Crystal  Symmetry  System  Theory  Result
Co4PtGe  P-6m2  on the lattice of Co4NiGe  PBEsol  mean distance to the nearest neighbour 2.328 Å; mean distance from the Pt site to its 11 nearest neighbours 2.474 Å
MoW2O9  Cmmm  +1.5% shear deformation between [100] and [010]  PBE  mean distance to the nearest neighbour 1.908 Å; shortest distance from W to its first shell of neighbours 1.904 Å; longest distance from W to its first shell of neighbours 1.933 Å